First-principles data

MoNbCN (space group P3m1), under biaxial strain of +1.2% in the (0001) plane by DFT (PBE) => average volume per atom 11.0 Å3/atom
WHfSi₄ (space group C2/m) by DFT (PBE) => average DOS within approximately ±0.2 eV of the Fermi level 0.289 states/eV per atom